Simulation summary

1. diamond cubic Si in Fd-3m, Au on Si's site next to In on Si's site, charge +1, spin 1/2, about Cs symmetry, nucleus: Au with 3 Si at 2.40 to 2.43 Å and 1 In at 2.73 Å, part of the defect, 2.4 Å from the atom with the most spin: r²SCAN on HSE06 geometries net spin on the atom (in its Voronoi cell) 0.128 electrons
2. m-HfO2, substitutional Al on the Hf site adjacent to substitutional Sc on the Hf site (Al(Hf)–Sc(Hf)), charge -1, spin 1/2, about C1 symmetry, nucleus: Hf with 7 O at 2.04 to 2.25 Å, 6.7 Å from the atom with the most spin: DFT-HSE06 (remark: this charge is never the stable one) net spin on the atom (in its Voronoi cell) 0.000 electrons
3. 4H-CSi, substitutional Ag on the Si site (Ag(Si)), 4H polytype, charge -2, spin 1/2, on the hexagonal site of Si, about C1 symmetry, nucleus: Si with 4 C at 1.83 to 1.90 Å, 4.94 Å from the atom with the most spin: DD-PBE0 on HSE06 geometries net spin on the atom (in its Voronoi cell) 0.017 electrons
4. zinc-blende GaP in F-43m, substitutional As on the Ga site (As(Ga)), charge -1, spin 1/2, about C3v symmetry, nucleus: Ga with 4 P at 2.35 to 2.37 Å, 3.14 Å from the atom with the most spin, mean of 3 alike: r²SCAN on HSE06 geometries net spin on the atom (in its Voronoi cell) 0.008 electrons
5. HfO4Zr in Pc, substitutional F on the O site adjacent to substitutional N on the O site (F(O)–N(O)), polar orthorhombic phase, Hf and Zr in alternate (001) planes, charge +1, spin 1/2, on the O site with 1 Hf and 2 Zr at a mean 2.11 Å and the O site with 2 Hf and 1 Zr at a mean 2.11 Å, about C1 symmetry, nucleus: F with 2 Zr at 2.14 to 2.29 Å and 1 Hf at 2.31 Å, part of the defect, 2.85 Å from the atom with the most spin: DFT-HSE06 (remark: this charge is never the stable one) net spin on the atom (in its Voronoi cell) -0.002 electrons
6. A-type La2O3, substitutional N on the O site adjacent to substitutional N on the O site (N(O)–N(O)), charge +2, spin 1, on the O site with 6 La at a mean 2.73 Å and the O site with 4 La at a mean 2.39 Å, about Cs symmetry, nucleus: La with 6 O at 2.31 to 2.86 Å and 1 N at 2.70 Å, 2.7 Å from the atom with the most spin, mean of 2 alike: r²SCAN on HSE06 geometries net spin on the atom (in its Voronoi cell) 0.037 electrons
7. ZB InP, substitutional O on the P site adjacent to substitutional Si on the In site (O(P)–Si(In)), charge +1, spin 1/2, about Cs symmetry, nucleus: In with 3 P at 2.54 to 2.56 Å, with the most spin, mean of 2 alike: DFT-HSE06 (remark: this charge is never the stable one) net spin on the atom (in its Voronoi cell) 0.217 electrons, net s spin on the atom (in its PAW sphere) 0.040 electrons, net p spin on the atom (in its PAW sphere) 0.118 electrons, net d spin on the atom (in its PAW sphere) 0.003 electrons
8. wurtzite AlN, substitutional Li on the Al site adjacent to substitutional Y on the Al site (Li(Al)–Y(Al)), charge -1, spin 1/2, about Cs symmetry, nucleus: Y with 5 N at 2.15 to 2.70 Å, part of the defect, 2.16 Å from the atom with the most spin: r²SCAN on HSE06 geometries net spin on the atom (in its Voronoi cell) 0.018 electrons
9. ZB AsGa, W interstitial defect (W(i)), charge +1, spin 1/2, about C3v symmetry, nucleus: Ga with 4 As at 2.44 to 2.46 Å, 4.73 Å from the atom with the most spin, mean of 3 alike: DFT-HSE06 net spin on the atom (in its Voronoi cell) 0.004 electrons, net s spin on the atom (in its PAW sphere) 0.001 electrons, net p spin on the atom (in its PAW sphere) 0.003 electrons
10. rutile TiO2 in P42/mnm, Fe on Ti's site, charge -1, spin 5/2, about D2h symmetry, nucleus: Fe with 6 O at 2.00 to 2.02 Å, part of the defect and with the most spin: r²SCAN on HSE06 geometries net spin on the atom (in its Voronoi cell) 4.148 electrons
11. β-Ga2O3, substitutional Sr on the Ga site (Sr(Ga)), charge 0, spin 1/2, on the Ga site with 6 O at a mean 2.00 Å, about C1 symmetry, nucleus: Ga with 6 O at 1.93 to 2.09 Å, 2.09 Å from the atom with the most spin: DD-PBE0 on HSE06 geometries (remark: a lower, rearranged state exists) net spin on the atom (in its Voronoi cell) -0.003 electrons
12. C-type O3Y2, substitutional F on the O site adjacent to substitutional Ge on the Y site (F(O)–Ge(Y)), charge -1, spin 1/2, on the Y site with 6 O at a mean 2.28 Å, about C1 symmetry, nucleus: Y with 6 O at 2.28 to 2.32 Å, 3.29 Å from the atom with the most spin: PBEsol on HSE06 geometries net spin on the atom (in its Voronoi cell) 0.060 electrons
13. HfO4Si in I41/amd, substitutional Ti on the Hf site (Ti(Hf)), charge +1, spin 1/2, about C1 symmetry, nucleus: Si with 4 O at 1.61 to 1.67 Å, 1.67 Å from the atom with the most spin: DFT-HSE06 net spin on the atom (in its Voronoi cell) -0.009 electrons, net s spin on the atom (in its PAW sphere) -0.003 electrons, net p spin on the atom (in its PAW sphere) -0.008 electrons, net d spin on the atom (in its PAW sphere) -0.001 electrons
14. diamond-cubic Ge in Fd-3m, Nb on Ge's site, at the measured lattice, charge -1, spin 1, about Td symmetry, nucleus: Ge with 3 Ge at 2.44 Å and 1 Nb at 2.53 Å, 2.53 Å from the atom with the most spin, mean of 4 alike: PBEsol on HSE06 geometries net spin on the atom (in its Voronoi cell) 0.047 electrons
15. β-N4Si3, Si on the N site adjacent to substitutional Ti on the Si site (Si(N)–Ti(Si)), charge 0, spin 1/2, on the N site with 3 Si at a mean 1.73 Å, about Cs symmetry, nucleus: Si with 4 N at 1.72 to 1.73 Å, 3.53 Å from the atom with the most spin, mean of 2 alike: PBEsol on HSE06 geometries net spin on the atom (in its Voronoi cell) 0.006 electrons
16. cubic diamond (C), substitutional Zn dopant (Zn(C)), charge 0, spin 1, about C2v symmetry, nucleus: C with 4 C at 1.54 to 1.55 Å, 2.53 Å from the atom with the most spin, mean of 2 alike: r²SCAN on HSE06 geometries net spin on the atom (in its Voronoi cell) 0.012 electrons